Calculated properties

* low-density amorphous structure of InGaZnO4 at 5.24 grams per cubic centimetre, O atom (neighbours Ga at 1.82 Å (which has 4 O), In at 2.15 Å (6 O), In at 2.18 Å (5 O)), defect-free, quenched sample 4: r2SCAN meta-GGA (remark: not checked against measurements; a learned potential made the glass) initial-state O 1s binding-energy shift (relative to its element's mean in the defect-free film) -0.49 eV